First-principles data

[r2SCAN+rVV10] H-covered Ge(001)-2×1, with its top layer of Si, reaction H* + H* → H2(g) (recombinative desorption; both atoms leave one Si atom) with both atoms from the first of two neighbouring top atoms that aren't dimerised (SiH-H and SiH-H), 2.56 nm² cell (remark: this method missed its lab check on barriers; the saddle covers only part of the step): E_act = 1.99 eV, Eb,rev referenced to the adsorbed products = 0.27 eV
[LAK on r2SCAN geometries] low-density a-InGaZnO₄ model with ρ = 5.53 g·cm⁻³, O atom (bonded to 1 In and 2 Ga; to 2 In and 2 Ga without the defect; 3.68 Å from the defect) at an O vacancy (charge 0; the missing O was bonded to 2 In and 1 Zn; nearest metals In at 1.6 Å, In at 1.9 Å, Zn at 3.4 Å, Zn at 3.4 Å and Zn at 3.5 Å) (remark: such values missed their lab check; a learned potential made the glass): ¹⁷O quadrupole coupling C_Q (eQV_zz/h) = 2.69 MHz
[PBE0-D3(BJ) on r2SCAN+rVV10 geometries] low-density amorphous SiO₂, reaction Si-O + H2O → Si-OH + H-O of one molecule with one Si-O bond, for one representative 1.61 Å Si–O bond, attacked Si coordinated by 4 O, leaving O by 2 Si, Si–O–Si angle 146° (remark: barely checked against measurements; the glass is a bond-switching model; probably about 0.2 eV too low, to judge by coupled cluster on molecules): E(TS) − E(free molecule) − E(empty glass) = 1.30 eV, energy barrier relative to the most stable pre-reaction complex at the bond = 1.65 eV
[HSE06-D3(BJ)//r2SCAN+rVV10] amorphous HfO2 with 6.7 OH per nm², reaction O-H* + Hf(NMe2)4 → O-Hf(NMe2)3* + HNMe2 (Hf(NMe2)4 = tetrakis(dimethylamido)hafnium) at a full inhibitor layer of benzenethiol (bound by PhSH + OH* → C6H5S* + H2O; 4.2 per nm²), 1.19 nm² cell (remark: not checked against measurements; a surface atom is drawn up, over an unknown barrier; one patch of a glass that a learned potential made; other bonds change too): reaction energy from the separated reactants to the separated products = 0.80 eV
[harmonic transition-state theory on r2SCAN+rVV10//rev-vdW-DF2] reaction Hf(N(CH3)2)(NH2)* → Hf(N(CH3)2)(NH)* + H* on Hf/N-terminated HfN(100) (remark: the same calculation in rev-vdW-DF2 missed its lab check on barriers; the program warned about an electronic state; the barrier may be too low, as DFT didn't follow the whole path): lg(k_fwd/s⁻¹) at 200 °C = 5.4, lg(k_fwd/s⁻¹) at 300 °C = 6.7, lg(k_fwd/s⁻¹) at 400 °C = 7.6, log₁₀(k_−1/s⁻¹), reverse step, per site with θ = 1 for each reacting adsorbate, T = 300 °C = 0.8
[LAK + Landauer transport] Σ7 (321)[-111] symmetric tilt grain boundary in fcc Ag (remark: the same calculation in r2SCAN missed its lab check): specific resistance = 0.165 fΩ m², electron reflection coefficient R (mean) = 12.8 %, areal Landauer conductance = 0.7723 ×10¹⁵ S/m²
[BEEF-vdW + harmonic transition-state theory on rescaled rev-vdW-DF2 geometries and vibrations] inward diffusion of H at the Mo(110) surface, 1.8 H atoms/nm², from its most stable site on the surface to that up to 2.15 Å deep, no tunneling: lg(k/s⁻¹) at 200 °C = -3.3, lg(k/s⁻¹) at 300 °C = -0.4, lg(k/s⁻¹) at 400 °C = 1.6
[r2SCAN meta-GGA] a-In–Ga–Zn–O with cation ratio In:Ga:Zn = 1:3:2, O atom (bonded to 1 In, 1 Ga and 2 Zn; 3.17 Å from the defect) at interstitial H (charge +1; as a hydroxyl; nearest metals Zn at 2.4 Å, In at 2.4 Å, Zn at 2.5 Å, Zn at 2.7 Å and Zn at 2.7 Å) (remark: not checked against measurements; a learned potential made the glass; without the cell's charged background, about 0.2 eV higher per unit of positive charge; with the core hole its sign may differ): ΔEB(O 1s, initial state) with respect to the pristine-film O average = 0.17 eV, change in the atom's initial-state O 1s binding energy on introducing the defect = 0.32 eV
[r2SCAN meta-GGA] O vacancy defect near the interface of an amorphous Al₂O₃ film with a β-Ga₂O₃(-201) substrate, 3.1 Å into the β-Ga2O3 from interface 2, at a site bonded to 3 Ga (remark: one site in one model; the same calculation in HSE06 missed its lab check): ε(+2/0) − E_VBM(β-Ga₂O₃) = 2.38 eV
[r2SCAN+rVV10] ruthenium (0001) surface, bare before adsorption, with 5.3 × 10¹⁴ H atoms/cm² adsorbed, 0.76 nm² surface cell (remark: from a provisional projection): average H-Ru ICOHP for added H at an fcc hollow site bonded to 3 Ru = -1.60 eV, average ICOBI(H–Ru) (added H at fcc site, bound to 3 Ru) = 0.23
[a collision-limit estimate on PBE0-D3(BJ)] gas-phase reaction BCl3(NHMe2) → BCl3 + HNMe2 (remark: not checked against measurements): common logarithm of an upper bound on the high-pressure-limit rate constant in s⁻¹ at 200 °C = 4.2, common logarithm of an upper bound on the high-pressure-limit rate constant in s⁻¹ at 300 °C = 6.7, common logarithm of an upper bound on the high-pressure-limit rate constant in s⁻¹ at 400 °C = 8.5
[r2SCAN meta-GGA] copper (Fm-3m, no. 225), unsupported (100) film with a thickness of 1.43 nm, made, thickness 8 ML, temperature 300 K, current direction [011], resolved by atomic-sphere weights: relative contribution of atomic layer 1 from the top to the ballistic conductance = 11.8 %, relative contribution of atomic layer 2 from the top to the ballistic conductance = 12.4 %, relative contribution of atomic layer 3 from the top to the ballistic conductance = 12.7 %, relative contribution of atomic layer 4 from the top to the ballistic conductance = 13.1 %
[DFT (PBEsol)] Si(110) surface with all other sites capped by H, band of the antisymmetric deformation of SiH3 bonded to Si (2 modes per cell) at the reacting site before the step SiH3* → SiH* + H2(g) (at two bonded surface atoms (Si-SiH3 and Si-H)), cell area 1.3 nm² (remark: not checked against measurements): integrated IR absorption intensity per cell, polarised along the surface normal = 2.3 km/mol
[PBEsol ΔSCF on r2SCAN geometries] bixbyite In2O3 (Ia-3), Zr on In's site, charge +1, on the In site with 6 O at 2.13 to 2.23 Å, atom: In with 6 O at 2.16 to 2.24 Å, 3.4 Å from the defect (remark: such values missed their lab check, which had only other elements): In 3d BE shift referenced to the same crystallographic site in the pristine host = 0.42 eV, In 3d core-level shift with respect to the site-averaged pristine bulk value = 0.38 eV
[scalar-relativistic r2SCAN] two-atom system of uncharged Sr and Ta in free space, lowest electronic state found, interaction energy divided by the bare nuclear Coulomb repulsion (remark: not checked against measurements): Coulomb screening function at an internuclear distance of 0.8 Å = 0.0115, Coulomb screening function at an internuclear distance of 0.9 Å = 0.00804, Coulomb screening function at an internuclear distance of 1 Å = 0.00563
[harmonic transition-state theory on RPBE//rev-vdW-DF2] reaction Ru(EtCp)2* → Ru(cyclo[C(CHCH3)CHCHCHCH])(EtCp)* + H* on Al-terminated RuAl(100) (remark: the reactant is unbound in this method, so this means little): lg(k_fwd/s⁻¹) at 200 °C = -2.2, lg(k_fwd/s⁻¹) at 300 °C = 0.4, lg(k_fwd/s⁻¹) at 400 °C = 2.2
[ωB97M-V//ωB97X-D3(BJ)] gas-phase ion-pair formation e⁻ + CoMe(CO)4 → Co(CO)4⁺ + CH3⁻ + e⁻ (remark: not checked against measurements; far from the other functionals; the double hybrid and the other functionals disagree; a ground state's spin is unsure): thermochemical threshold Eth(0 K) = 8.56 eV
[PBE0-D3(BJ)] gaseous Mg(nPr)2: dipole moment of the molecule, μ = 0.34 D, HOMO energy, E_HOMO = -5.85 eV, calculated HOMO-LUMO separation = 5.33 eV, zero-point vibrational correction = 482.8 kJ mol⁻¹, standard molar entropy at 298 K = 425 J/(mol K), harmonic frequency of the strongest IR band = 3003 cm⁻¹
[CCSD(T)//PBE0-D3(BJ)] gas-phase reaction GaMe3 + NH3 → GaMe2(NH2) + CH4 (remark: not checked against measurements): reaction enthalpy ΔHr at T = 298 K = -67.1 kJ mol⁻¹
[r2SCAN+rVV10] non-crystalline Si₄O₅N₂, one NH3 molecule, closest guest–host pair H···O at 1.78 Å, in one cell's bottleneck, bounded by a ring of 6 Si, 1 N and 5 O and centred 1.67 Å from the nearest atom of the glass without the guest (remark: a learned potential made the glass): hop distance over the barrier = 7.4 Å, maximum displacement of any glass atom between the initial and final states of the hop = 0.3 Å, energy barrier for that single jump from its higher-energy side at coarser settings = 1.29 eV, diffusion barrier of that individual hop from its more stable site, with coarser settings = 1.66 eV
[RPBE//PBE0-D3(BJ)] the gas-phase reaction Al(CH2CHCH2)(N(CH3)2)2 → Al(N(CH3)2)2 + CH2CHCH2 (remark: not checked against measurements): reaction enthalpy ΔrH at T = 298 K = 225.7 kJ mol⁻¹
[r2SCAN meta-GGA] interstitial C at the coincidence interface of Al3Sc(111) with Si-terminated 3C-SiC(111), one solute per 1.16 nm² of interface, lattice-matched at 4:13 surface cells with a 13.9° twist, mismatch strain of 4.1% and 4.1% taken up by SiC (remark: not checked against measurements; an idealized interface, with no sites tried inside the SiC): E_seg,min (bulk interstitial reference in Al₃Sc, negative = bound) = -0.76 eV
[scalar-relativistic Hartree-Fock] an isolated pair of neutral F and Ru atoms, lowest electronic state found, spin-unrestricted (remark: unlike r2SCAN's): net number of unpaired spins at a separation of 1.5 Å = 5, net number of unpaired spins at a separation of 1.6 Å = 5
[r2SCAN meta-GGA] a-In–Ga–Zn–O with cation ratio In:Ga:Zn = 1:1:2, O atom (neighbours Zn at 1.88 Å (which has 3 O), Zn at 1.95 Å (4 O), In at 2.17 Å (6 O); H at 2.28 Å; 2.28 Å from the defect) with the most spin in its sphere at interstitial H (charge 0; as H on metal; nearest metals Zn at 1.7 Å, Zn at 2.0 Å, Ga at 2.6 Å, Ga at 3.3 Å and In at 3.3 Å) (remark: a learned potential made the glass; the structure isn't a minimum in HSE06; this form is never the stable one in HSE06): s-orbital spin population in the atom's PAW sphere = 0.005 electrons, p-projected spin density integrated over the atomic PAW sphere = 0.261 electrons
[ωB97X-D3(BJ)] the reactant complex of the gas-phase ligand exchange InCl3 + Al(CH3)3 → In(CH3)Cl2 + Al(CH3)2Cl, singlet: In–Cl distance (bond broken in the reaction) = 2.31 Å, bond order (Mayer) of the In–Cl bond broken on going from reactants to products = 1.00, Al–C distance (bond broken in the reaction) = 1.99 Å, bond order (Mayer) of the Al–C bond broken on going from reactants to products = 0.91, r(In–C) for the bond made in the reaction = 2.54 Å, In-C MBO (bond formed on reaction) = 0.40
[r2SCAN+rVV10] NMe3 adsorbed on diamond(100)-(2×1), with one H on each dimer atom, non-dissociative adsorption, θ = 0.99 nm⁻²: smallest interatomic distance between non-bonded adsorbate N and surface H atoms = 2.59 Å
[r2SCAN meta-GGA] interphase boundary between the (110) faces of bcc molybdenum and CsCl-structure RuSi, bottom-to-top order, 11:6 surface-cell match, maximum strain 1.8%, 9° twist between close-packed rows of successive crystals (remark: an idealized interface): Q_Bader/A of the lower Mo = 2.4 e/nm², upper-RuSi net Bader charge per unit area = -2.4 e/nm²
[RPBE//rev-vdW-DF2] the reaction Si(CH3)(OC(CH3)(CHC(CH3)(O)))* → acac* + SiCH3* on Co(0001), acac: acetylacetonate: activation energy from the adsorbed reactant = 0.62 eV
[r2SCAN+rVV10] (0001) surface of β-Si₃N₄ terminated by NH₂ (6.0 nm⁻²) and NH (6.0 nm⁻²), etch step (*N)2(*NH)SiF + H2O(g) → (*N)2SiF(OH)···*NH2 (H2O adding across the Si-N back bond (to *NH); biaxially strained by -2%), 1.44 nm² surface cell: Si-O distance at the transition state (a bond that the reaction forms) = 1.90 Å, N-H distance at the transition state (a bond that the reaction forms) = 1.32 Å, oxygen–hydrogen separation in the transition state for the bond that breaks = 1.15 Å, lower limit of the transition-state imaginary vibrational frequency = 956 cm⁻¹
[harmonic transition-state theory on r2SCAN+rVV10//rev-vdW-DF2] the reaction CH3CH2CH2* → CH3CH2CH* + H* on Al-terminated Al3Ti(110) (remark: the same calculation in rev-vdW-DF2 missed its lab check on barriers): lg(k_fwd/s⁻¹) at 200 °C = 3.9, lg(k_fwd/s⁻¹) at 300 °C = 5.4, lg(k_fwd/s⁻¹) at 400 °C = 6.5, log₁₀(k_−1/s⁻¹), reverse step, per site with θ = 1 for each reacting adsorbate, T = 300 °C = 6.5
[transition-state theory on rev-vdW-DF2//r2SCAN+rVV10] H/Ge(100)-(2×1) at one H per dimer atom, reaction Ge-H* + Ge2H6 → Ge-GeH2(GeH3)* + H2, supercell area 1.28 nm², p_gas = 10 Pa (remark: this method missed its lab check on sticking probabilities; a lower path may exist): Arrhenius activation energy Ea with the adsorbed state as initial state, T = 250 °C = 1.43 eV, log10 of the first-order rate constant for reaction of the adsorbed species, in s⁻¹, at 250 °C = -1.6, common logarithm of the rate coefficient for the reverse process (per second) at 250 °C = -8.5, log10 γ (γ = reaction probability per collision) at 250 °C = -15.1
[r2SCAN+rVV10] Al(CH3)3 adsorbed on the bare InAs(110) surface, non-dissociative adsorption, θ = 0.64 nm⁻²: deformation energy of the substrate = 0.19 eV, distortion energy of the adsorbate, E_dist,ads = 0.58 eV, E_int between the deformed adsorbate and surface = -2.02 eV, Ec^nl contribution to E_ads = -0.35 eV